Computed values

Compound, Symmetry, Case, Functional, Computed energy band gap [eV], experiment
Sn₂GePb₅, "R3m, #160", -, HISS, 0.0, -
Al₇Cu, "Fm-3m, #225", -, PBEsol+SOC, 0.0, -
ZnCaO₂, "I4₁/amd, #141", -, SCAN, 2.9, -
γ′-trinickel aluminide, "Pm-3m, #221", -0.8% biaxial strain in the (001) plane, optB86b-vdW+SOC, 0.0, "unstrained Ni3Al (Cu3Au type, Pm-3m): band gap = 0 eV (a metal, no gap)"
CuCoWTi, "Pmmm, #47", "+2% uniaxial strain along [001], other dimensions held", HISS, 0.0, -
chalcopyrite lithium indium ditelluride, "I-42d, #122", +2.4% biaxial strain in the (110) plane, WC, 1.3, "unstrained LiInTe2 (tetragonal, I-42d): band gap = 1.5 eV (direct)"
CdI2-type silicon(IV) sulfide, -, "+3% biaxial strain in the (0001) plane, other dimensions held", BEEF-vdW, 1.6, -
Rb3KCu4O4, Imm2, -, HSE06, 2.5, -
ZrHf₂SeTe₅, "P3m1, #156", -, optB88-vdW, 0.0, -
titanium(IV) oxide (TiO₂), "Pa-3, #205", on the lattice of GeO2, HSE06, 3.0, TiO2 (TiO2(B)): band gap = 3.0 eV (n-type)
Fe₆WMoSi₄, "I4/mmm, #139", -, GGA-PBEsol, 0.0, -
CoFeZr₄, "I422, #97", -, WC, 0.0, -
CdSnN2, R-3m, -, MVS, 0.7, -
Sc2AlN3, P-3m1, -1.5% biaxial strain in the (0001) plane, GW (G0W0@HSE06), 1.7, -
Mo₂Nb₂CN₃, "P2/m, #10", -, HSE06, 0.0, -
CuRb₅Sb₂, "R-3m, #166", on the lattice of K5CuSb2, GGA-PBEsol, 1.0, -
AlZnAsS, "R3m, #160", -2.4% biaxial strain in the (0001) plane, LC-ωPBE, 7.0, -
Bi₂CaBa₂, "P-3m1, #164", -, HISS, 0.6, -
Ba4Sb3AsO14, C2/m, -, AM05, 1.1, -
SnHf₂, "Cmmm, #65", +2% biaxial strain in the (100) plane, r²SCAN, 0.0, -
Cu2Au, Immm, on the lattice of Pd2Au, HSE06, 0.0, -
Cs₃F₂Cl, "P-3m1, #164", -, AM05, 5.0, -
CuNa₂AsS₄, "I-42m, #121", -, HSE06, 2.1, -
chalcopyrite AgGaS2, I-42d, -, DD-r²SCANH, 2.6, band gap = 2.75 eV (chalcopyrite)